Simulation summary

We ran r2SCAN on an O atom (bonded to 1 In and 2 Zn; to 2 In and 2 Zn without the defect; 3.20 Å from the defect) at an O vacancy (charge 0; the missing O was bonded to 1 In and 2 Zn; nearest metals In at 1.8 Å, Zn at 1.8 Å, Zn at 2.2 Å, Zn at 2.8 Å and In at 3.4 Å) in amorphous In-Ga-Zn oxide (In:Ga:Zn = 1:1:2) (remark: not checked against measurements; a learned potential made the glass; with the core hole its sign may differ) and found that its initial-state O 1s binding energy relative to the average for oxygen in the defect-free film is -0.21 eV and its initial-state ΔBE(O 1s) vs. the same atom without the defect is -0.24 eV.
We ran DD-PBE0 on HSE06 geometries on C on Si's site next to a vacancy of Si in diamond cubic Si [Fd-3m] (charge +1, spin 1/2, about C3v symmetry, nucleus: Si with 3 Si at 2.34 to 2.37 Å, 4.34 Å from the atom with the most spin, mean of 3 alike) (remark: sensitive to the k-mesh) and found that its spin-up minus spin-down electron count in the atom's Voronoi cell is 0.011 electrons.
We ran LAK on r²SCAN geometries on an O vacancy (charge +1; the missing O was bonded to 2 In and 1 Ga; nearest metals In at 1.7 Å, In at 2.1 Å, Ga at 2.1 Å, Ga at 3.2 Å and Zn at 3.4 Å) in amorphous In-Ga-Zn-O (In:Ga:Zn = 2:1:2) (remark: not checked against measurements; a learned potential made the glass; it may ionize in a larger cell; this form is never the stable one in HSE06) and found that its square root of the second central moment of the full EPR spectrum due to In, Ga and H hyperfine interactions is 267.2 mT, its standard deviation of the complete electron paramagnetic resonance line shape from hyperfine coupling to all indium, gallium and hydrogen nuclei but the single largest contributor is 77.7 mT and its fractional spin participation ratio in a supercell of approximately 160 atoms is 0.060.
We ran CCSD(T)//ωB97X-D3(BJ) on the gas-phase ion-pair formation e⁻ + SnHI3 → SnHI2⁺ + I⁻ + e⁻ (remark: not checked against measurements) and found that its 0 K thermochemical threshold energy is 7.08 eV.
When SiClOCH(CH2N(CH3)2)(CH3)(a) fragmentation to SiOCH(CH2N(CH3)2)(CH3)(a) + Cl(a) on (111)-oriented NiSi2 with a terminating layer of Si is calculated with r²SCAN+rVV10//rev-vdW-DF2 (remark: not checked against measurements), the surface reaction energy ΔE, each adsorbate in its own cell is -0.16 eV.
When Ni(CH3CH(CH3)NCHCHNC(CH3)CH3)(iPr-dad) adsorbed on Al/Ni-terminated NiAl(110) (iPr-dad: 1,4-diisopropyl-1,4-diazabutadiene) is calculated with optB88-vdW//rev-vdW-DF2 (remark: the same calculation in rev-vdW-DF2 missed its lab check), the reaction energy to form it from solid nickel and gaseous CH4, NH3 and H2 is 13.39 eV.
When an Al atom (in CH3Al; bonded to C, and to 3 Co of the surface) of reacted AlMe2Cl (split into CH3Al (on Co), CH3 (on Co) and Cl (on Co)) on bare Co(0001) slab (coverage 1.19 × 10¹⁴ cm⁻²) is calculated with RPBE ΔSCF on r²SCAN+rVV10 geometries (remark: its lab check passed, but had no case like this; its calibration, in a metal, may not carry over; other products may be lower), the Al 2p3/2 core-level binding energy relative to EF (calibrated against one experimental peak) is 72.50 eV.
When a surface O atom (bonded to H and Zn, and to In of the adsorbate; donating an H bond to O; 0.6 Å above the adsorbate-free surface's top heavy atom) beside the adsorbed product of the step O-InMe2* + H2O → O-InMe(OH)* + CH4 (earlier: InMe3 binds at O-H and loses Me as CH4) on hydroxylated wurtzite ZnO(0001), with 5.6 bridging OH per nm² (coverage 0.92 per nm²) is calculated with HSE06 ΔSCF on r²SCAN+rVV10 geometries (remark: its lab check passed, but had no case like this; the slab has an unscreened polarization field; the slab's own field lowers the top's lines by roughly 0.2 eV against the substrate's; the product may have lower forms), the O 1s binding energy (referenced to the vacuum level of the adsorbate-free surface, calibrated to one measured line) is 534.48 eV and the EB(O 1s) − EB(substrate O 1s) is 1.37 eV.
We ran rev-vdW-DF2//r²SCAN+rVV10 on the reaction O-H* + O-Hf(NMe2)3* → (O)2Hf(NMe2)2* + HNMe2 (later ligand exchange; following O-H* + Hf(NMe2)4 → O-Hf(NMe2)3* + HNMe2; the grafted Hf is bonded to one O and one OH of the surface) on amorphous HfO2 with 6.7 OH per nm² (1.19 nm² cell) (remark: r2SCAN+rVV10 missed its lab check on barriers; one patch of a glass that a learned potential made) and found that its ΔE‡ is 0.00 eV, its energy barrier of the reverse surface reaction, from adsorbed products is 0.72 eV and its overall energy barrier including desorption (largest rise from any state to a later one) is 0.55 eV.
We ran HSE06 on O vacancy decorated with 2 H atoms near the amorphous SiO2/amorphous InGaZnO4 interface (z = 1.3 Å into amorphous InGaZnO4, with z = 0 at interface 1) (remark: one site in one model; a lower structure may be missing; the passivant doesn't stay bonded at the defect; includes a wider rearrangement of the stack; an unsure charge correction; not checked against measurements) and found that its energy change on passivation, atoms exchanged with H2 molecules, Fermi level at midgap of amorphous InGaZnO4 (negative if exothermic) is -3.51 eV.
We ran PBE0-D3(BJ) on gaseous Mo(OMe)4 (remark: a ground state's spin is unsure) and found that its Mo-O internuclear separation (center-ligand) is 1.856 Å, its IAO atomic charge at the Mo centre is 1.28 e and its Bader charge of the central Mo atom is 2.12 e.
We ran harmonic transition-state theory on r²SCAN+rVV10//rev-vdW-DF2 on CCHCHCHC(C)CHC(ads) → CCHC(C)CHCHCC(ads) + H(ads) on the Ru(0001) surface (remark: the same calculation in rev-vdW-DF2 missed its lab check on barriers) and found that its 200 °C forward rate constant, log10(k/s⁻¹) is -0.3, its 300 °C forward rate constant, log10(k/s⁻¹) is 2.1, its 400 °C forward rate constant, log10(k/s⁻¹) is 3.9 and its log10 of the site-normalized backward rate constant in s⁻¹ at unit coverages, 300 °C is 1.8.
When interstitial H in amorphous In-Zn-O with an In/Zn atomic ratio of 1/3 (q = -1, d(H–Zn) = 1.71 Å, 1.81 Å, d_min(H···O) = 2.68 Å) is calculated with r2SCAN (remark: a learned potential made the glass; this method's wavenumbers just missed their lab check), the highest-frequency H vibrational mode (harmonic) is 1386 cm⁻¹ and the Bader charge on H is -0.46 e.
We ran PBE0-D3(BJ) on r²SCAN+rVV10 geometries on the reaction Si-O + H2O → Si-OH + H-O of one molecule with one Si-O bond in amorphous Y2Si2O7 (at one 1.57 Å bond picked for a low transition state, with the attacked Si bonded to 4 O, and the leaving O to 1 Si and 1 Y at an angle of 139° to the bond) (remark: a learned potential made the glass; the highest of 2 saddles; the attacked bond doesn't fully break; a higher saddle may lie on the way) and found that its calculated supercell bandgap at the Γ point in the transition state is 6.71 eV.
When oxygen vacancy near the a-Al2O3/a-In3GaZn2O8 interface (within a-Al2O3, 1.4 Å beyond interface 2, first shell of 3 Al) is calculated with HSE06 (remark: one site in one model; a metastable level; includes a wider rearrangement of the stack; not converged with the cell's size; this method missed its lab check; includes rebonding), the vertical trap level ET − EV(a-In3GaZn2O8) for charge 0 → +1 is 0.57 eV, the E_relax after vertical transition (0 → +1) is 1.65 eV and the mass-weighted structural difference between the equilibrium geometries in charge states +1 and 0 is 8.2 amu^½ Å.
We ran transition-state theory on rev-vdW-DF2//r²SCAN+rVV10 on the reaction MoCl5 → MoCl4* + Cl* at a full inhibitor layer of 1-octanethiol (bound by OctSH + OH* → C8H17S* + H2O; 4.5 per nm²) on amorphous Al2O3 surface with an OH density of 7.2 nm⁻² (surface cell area 1.11 nm², p = 10 Pa) (remark: not checked against measurements; from a constrained structure, not a true saddle; one patch of a glass that a learned potential made; the final products' energy is unknown; the slab has a lower form; with estimated vibrations) and found that its lg(r_net / s⁻¹) per site, competing pathways excluded, T = 250 °C is -27.3, its lg(r_net / s⁻¹) per site, competing pathways excluded, T = 400 °C is -21.8 and its lg(r_net / s⁻¹) per site, competing pathways excluded, T = 550 °C is -18.2.
We ran RPBE-D3//r²SCAN+rVV10 on Pt(MeCp)Me3 adsorbed on bare β-Ga2O3(010) (coverage 0.73 per nm², intact) (remark: not checked against measurements; partly dissociated, with a bond stretched by over 18%; the surface is metastable, as it has a lower form) and found that its adsorption energy E_ads (negative = exothermic) is -1.39 eV.
When the gas-phase dissociative ionization e⁻ + ZrCp(OH)2 → Zr(OH)2 + Cp⁺ + 2 e⁻ is calculated with r²SCAN-D4//ωB97X-D3(BJ) (remark: not checked against measurements; a ground state's spin is unsure), the 0 K thermochemical threshold energy is 12.62 eV.
We ran r2SCAN on Mg_C–N_C in C [Fd-3m] (charge +1, C3v symmetry, atom: the defect's N, with 3 C and 1 Mg as neighbours) and found that its largest eigenvalue of the on-site force-constant matrix (all other atoms held fixed) is 48.6 eV/Å², its on-site force constant along the intermediate principal axis (all other atoms fixed) is 41.5 eV/Å² and its on-site force constant along the softest direction (all other atoms fixed) is 41.0 eV/Å².
We ran RPBE//rev-vdW-DF2 on SiFI3 adsorbed on Si-terminated IrSi(011) (axes b < a < c) (remark: the same calculation in rev-vdW-DF2 missed its lab check; some starts fell apart, so it may be short-lived) and found that its E_ads (negative if bound) is 0.36 eV and its formation energy with HF(g), SiH4(g), HI(g) and H2(g) as reference species is -2.45 eV.
When V_O defect in amorphous In-Ga-Zn oxide, In/Ga/Zn = 1/4/1 (model 3 (174 atoms/cell)) is calculated with r2SCAN (remark: a learned potential made the glass; not checked against measurements), the percolation threshold energy for long-range hopping above the most stable site, charge state +2 is 1.53 eV.
When the reaction AlH2(Cp)* → AlH(Cp)* + H* on Al-terminated γ-TiAl(110) is calculated with harmonic transition-state theory on r²SCAN+rVV10//rev-vdW-DF2 (remark: the same calculation in rev-vdW-DF2 missed its lab check on barriers; the saddle has no imaginary mode on a rigid slab; the path may not begin at the reactant's pose; the slab's lower magnetic state isn't used), the log10 of the site-normalized backward rate constant in s⁻¹ at unit coverages, 300 °C is 7.6 and the log10 of the reactive sticking probability at 300 °C is 0.0.
When the F_i defect in indium gallium zinc oxide (InGaZnO4) [P2/m] (ordered cation arrangement, net magnetization 2 μB (q = +1), 1 μB (q = 0), local-minimum rather than ground-state structure for q = 0) is calculated with DD-r²SCAN (remark: the same atoms are lower as another defect; such values missed their lab check), the vertical emission energy for radiative electron capture at charge state +1 is 1.57 eV and the vertical valence-band-to-defect transition energy, initial charge +1 is 2.51 eV.
When an Al atom (in CH3AlCl; bonded to C and Cl, and to 3 N of the surface) of the adsorbed product of the step N-H* + AlMe2Cl → N-AlMeCl* + CH4 on (0001)-oriented β-Si3N4 with surface concentrations of 6.0 × 10¹⁴ NH2/cm² and 6.0 × 10¹⁴ NH/cm² (coverage 0.67 × 10¹⁴ cm⁻²) is calculated with PBEsol ΔSCF on r²SCAN+rVV10 geometries (remark: not checked against measurements; the product may have lower forms), the shift in Al 2p3/2 binding energy from that of Al bonded to 2 C and Cl in gas-phase dimethylaluminum chloride (DMAC) is -2.97 eV.